DFT results

Formula & Case & Functional & Remark & N 1s XPS binding energy shift from the pristine host (initial-state approximation, one atom 1.4 Å away from the defect center) [eV] & N 1s XPS binding energy shift from the pristine host (initial-state approximation, one atom 2.3 Å away from the defect center) [eV] & Initial-state E$_{B}$(defective) − E$_{B}$(pristine) for N 1s, averaged over 2 atoms 2.6 Å from the defect center [eV] & Initial-state E$_{B}$(defective) − E$_{B}$(pristine) for N 1s, averaged over 2 atoms 3.3 Å from the defect center [eV] & N 1s XPS binding energy shift from the pristine host (initial-state approximation, one atom 3.5 Å away from the defect center) [eV] \\
\hline
wurtzite GaN & (In$_\text{Ga}$ + Va$_\text{Ga}$) complex, charge -3 & DFT-r2SCAN & such values missed their lab check & -2.59 & -1.28 & -2.52 & -1.13 & -2.56 \\